Computed values

Pb₄S₂SeTe (Pm, No. 6), neutral S_Se center, 32-atom simulation cell, with respect to the elemental phases by DFT (r2SCAN) (remark: doubtful: it includes the strain energy of another functional's geometry) → defect formation energy 0.1 eV
Fr₂NiCl₆ (Fm-3m, No. 225), neutral V_Cl center, 36-atom simulation cell, with respect to the elemental phases by hybrid DFT (HSE06) (remark: doubtful: it includes the strain energy of another functional's geometry) → defect formation energy -0.3 eV
SrNi2Si2 (I4/mmm), neutral Si-on-Ni antisite, 25-atom cell, from the pure elements by SevenNet-0 (machine-learned potential) → defect formation energy 0.4 eV
Lu₂ScAlO₆ (R3, No. 146), neutral V_Lu center (site 1 of 2), 40-atom simulation cell, with respect to the elemental phases by DFT (PBEsol) → defect formation energy 13.3 eV
Sr₂Pt₄NiGe₃ (P-4m2, No. 115), neutral V_Ge center (4-fold site), 30-atom simulation cell, with respect to the elemental phases by DFT (PBEsol) → defect formation energy 2.2 eV
AuCu₅Sn₄ (P1, No. 1), neutral Hᵢ center, 30-atom simulation cell, with respect to the elemental phases by DFT (PBEsol) → defect formation energy 0.4 eV
Ta₃V₇Ge₆ (P-62m, No. 189), neutral v_V center (8-fold site), 32-atom simulation cell, with respect to the elemental phases by DFT (r2SCAN) → defect formation energy 1.9 eV
ScIn₂GaO₆ (Cm, No. 8), neutral V_O center (next to 3 In and 2 Sc), 30-atom simulation cell, with respect to the elemental phases by MACE-MPA-0 (machine-learned potential) → defect formation energy 4.8 eV
Pd2AgZn (P4/mmm), neutral Ag-on-Pd antisite, 32-atom cell, from the pure elements by r2SCAN+D3(BJ) → defect formation energy 0.6 eV
SrCu₃O₄ (Cmmm, No. 65), neutral Sr_Cu center (site 2 of 2), 32-atom simulation cell, with respect to the elemental phases by DFT (r2SCAN) (remark: doubtful) → defect formation energy -3.5 eV
MgSc₂Zn (P4/mmm, No. 123), neutral Oᵢ center, 32-atom simulation cell, with respect to the elemental phases by DFT (LDA) (remark: doubtful: it includes the strain energy of another functional's geometry) → defect formation energy -5.6 eV
Sn3Ge3Si (Cm), neutral Sn vacancy (site 5 of 6), 42-atom cell, from the pure elements by PET-OMAD-S (machine-learned potential) → defect formation energy 1.2 eV